Si<sub>3</sub>H<sub>8</sub>* on Ni/Si-terminated NiSi(111) bearing 0.6 pre-adsorbed 1,4-diisopropyl-1,4-diazabutadiene (iPr-dad) molecules per nm², 1.54 nm² cell, iPr-dad: 1,4-diisopropyl-1,4-diazabutadiene
functional: rev-vdW-DF2
remark: an adsorbed state may be short-lived
Si-H bond length within the adsorbate: 1.50 Å
Si-Si bond length within the adsorbate: 2.35 Å